{"compound": "rhombohedral magnesium metatitanate", "space_group": "R32, rhombohedral", "method": "DSH", "theoretical bandgap [eV]": 4.35, "measured": "MgTiO3 (geikielite, R-3): band gap 3.7 eV"}
{"compound": "monoclinic InGeS₃", "space_group": "C2/m, monoclinic", "system": "(001) plane strained biaxially by -1%", "method": "HISS", "theoretical bandgap [eV]": 1.97}